{"formula": "MoFe₂Ni₅", "sg": "I4/mmm, No. 139", "xc": "r²SCAN", "remark": "doubtful", "density of states within about 0.2 eV of the Fermi level [states/eV per atom]": 0.809, "spin polarisation near the Fermi level [%]": -34.96, "shear modulus (Hill average) [GPa]": 87.34, "Young's modulus (Hill average) [GPa]": 230.2, "elastic constant C11 [GPa]": 363.0, "elastic constant C12 [GPa]": 90.57}
{"formula": "Zr₃Ti₃N", "sg": "P1, No. 1", "xc": "PBEsol", "density of states within about 0.2 eV of the Fermi level [states/eV per atom]": 1.102}
{"formula": "CaAu₅Si₂", "sg": "Immm, No. 71", "xc": "rev-vdW-DF2", "density of states within about 0.2 eV of the Fermi level [states/eV per atom]": 0.314}
{"formula": "Au₂InBi₂", "sg": "P2₁/m, No. 11", "case": "-1.6% (100) biaxial strain", "xc": "PBEsol", "remark": "doubtful", "density of states within about 0.2 eV of the Fermi level [states/eV per atom]": 0.360}
{"formula": "Pd₂AgCu₂In", "sg": "P6̄m2, No. 187", "case": "P = 16 GPa", "xc": "LDA", "density of states within about 0.2 eV of the Fermi level [states/eV per atom]": 0.339}
{"formula": "Ta₂AlC MAX phase", "sg": "P6₃/mmc, No. 194", "case": "P = 10 GPa", "xc": "HSE06", "density of states within about 0.2 eV of the Fermi level [states/eV per atom]": 0.261}
{"formula": "Hf2Nb2C3", "sg": "C2/m", "xc": "SCAN", "density of states within about 0.2 eV of the Fermi level [states/eV per atom]": 0.292}
{"formula": "Ru₂CuAl₆", "sg": "C2/m, No. 12", "case": "P = 2.5 GPa", "xc": "SCAN", "density of states within about 0.2 eV of the Fermi level [states/eV per atom]": 0.185}
{"formula": "Sr₄Ni₃As", "sg": "Pmm2, No. 25", "case": "in the Sr₄Ni₃P lattice", "xc": "PBEsol", "density of states within about 0.2 eV of the Fermi level [states/eV per atom]": 0.613}
{"formula": "CaInSn", "sg": "P6₃/mmc, No. 194", "case": "P = 1.5 GPa", "xc": "r²SCAN", "density of states within about 0.2 eV of the Fermi level [states/eV per atom]": 0.307}
{"formula": "MnVB6", "sg": "Cm", "xc": "SOGGA", "density of states within about 0.2 eV of the Fermi level [states/eV per atom]": 0.295, "spin polarisation near the Fermi level [%]": -1.00, "largest spin moment on one atom [μB]": 0.738}
{"formula": "Co2Pt2PdNi", "sg": "P4mm", "case": "+1.5% biaxial strain in the (001) plane", "xc": "LDA", "density of states within about 0.2 eV of the Fermi level [states/eV per atom]": 1.243, "spin polarisation near the Fermi level [%]": -55.78, "largest spin moment on one atom [μB]": 1.871}
{"formula": "TiSb₃P", "sg": "Pm, No. 6", "case": "uniaxial strain ∥ [010]: +1%", "xc": "LDA", "density of states within about 0.2 eV of the Fermi level [states/eV per atom]": 0.671, "energy relative to the unstrained cell [meV/atom]": 0.886, "uniaxial stress, positive in tension [GPa]": 0.992}
{"formula": "LaPtPdIn", "sg": "P6₃mc, No. 186", "xc": "PBEsol", "density of states within about 0.2 eV of the Fermi level [states/eV per atom]": 0.514}
{"formula": "UReB₃", "sg": "P6₃/mmc, No. 194", "case": "+2.4% (0001) biaxial strain", "xc": "HSE06", "density of states within about 0.2 eV of the Fermi level [states/eV per atom]": 0.261, "energy relative to the unstrained cell [meV/atom]": 25.77, "mean in-plane stress, positive in tension [GPa]": 14.85}
{"formula": "BaAgInGa₂", "sg": "Imm2, No. 44", "xc": "r²SCAN", "density of states within about 0.2 eV of the Fermi level [states/eV per atom]": 0.379}
{"formula": "NbWMoSe₆", "sg": "Cm, No. 8", "case": "P = 1 GPa", "xc": "mBEEF", "density of states within about 0.2 eV of the Fermi level [states/eV per atom]": 0.399}
{"formula": "Ir₈Ge", "sg": "I4/mmm, No. 139", "xc": "LDA", "density of states within about 0.2 eV of the Fermi level [states/eV per atom]": 1.188}
{"formula": "Pd₂NiSi₄", "sg": "C2/m, No. 12", "case": "uniaxial strain ∥ [100]: -1.6%", "xc": "r²SCAN", "density of states within about 0.2 eV of the Fermi level [states/eV per atom]": 0.324, "energy relative to the unstrained cell [meV/atom]": 1.157, "uniaxial stress, positive in tension [GPa]": -1.646}
{"formula": "Cu₂CrGeSe₄", "sg": "I4̄2m, No. 121", "xc": "PBEsol", "density of states within about 0.2 eV of the Fermi level [states/eV per atom]": 0.479, "spin polarisation near the Fermi level [%]": 70.39, "largest spin moment on one atom [μB]": 3.417}
{"formula": "LuCuP₂", "sg": "P4/nmm, No. 129", "xc": "r²SCAN", "density of states within about 0.2 eV of the Fermi level [states/eV per atom]": 0.186}
{"formula": "A15 Ti₃Ir", "case": "+2% [001] uniaxial strain, lateral dimensions fixed", "xc": "PBEsol", "density of states within about 0.2 eV of the Fermi level [states/eV per atom]": 1.358, "energy relative to the unstrained cell [meV/atom]": 3.775, "uniaxial stress, positive in tension [GPa]": 3.915}
{"formula": "Ni₈Cd", "sg": "I4/mmm, No. 139", "xc": "LDA", "density of states within about 0.2 eV of the Fermi level [states/eV per atom]": 1.841, "spin polarisation near the Fermi level [%]": -72.04, "largest spin moment on one atom [μB]": 0.488}
{"formula": "ScCu2Si2", "sg": "I4/mmm", "case": "at 16 GPa", "xc": "AM05", "density of states within about 0.2 eV of the Fermi level [states/eV per atom]": 0.224}